Simulation summary

GeSi2 (space group P3m1) by DFT (PBEsol) -> bulk modulus K 86 GPa